Calculated properties

r2SCAN+rVV10 predicts that BaAuIn (P-6m2) has a heat of formation of -0.69 eV per atom. DFT (PBEsol) predicts that ordered ZnSe₀.₂₅Te₀.₇₅ (P4̄m2) has a heat of formation of -0.45 eV per atom. r2SCAN+rVV10 predicts that NbZn (P21/m) (remark: doubtful: it includes the strain energy of another functional's geometry) has a heat of formation of -0.07 eV per atom. DFT (r2SCAN) gives BaCaBiTaO₆ (R3) a heat of formation of -2.75 eV per atom. hybrid DFT (HSE06) gives SbInO3 (Pnma) a heat of formation of -1.32 eV per atom. DFT (r2SCAN) predicts that In₃AlP₃As (Cm) has a heat of formation of -0.46 eV per atom. r2SCAN+SOC predicts that LaGa₆ (P4/mmm) has a heat of formation of -0.41 eV per atom. DFT (PBEsol) gives Zr₂AuP (Amm2) a heat of formation of -0.93 eV per atom. DFT (PBEsol) gives Ta3VW4 (Cmmm) a heat of formation of -0.06 eV per atom. rVV10 predicts that Mo2SSe2Te (R3m) has a heat of formation of -0.55 eV per atom. DFT (PBEsol) predicts that Lu₃TeS₂ (P3̄m1) has a heat of formation of -1.67 eV per atom. SevenNet-0 (machine-learned potential) predicts that GaSc₂AlN₄ (Pmmm) has a heat of formation of -1.25 eV per atom.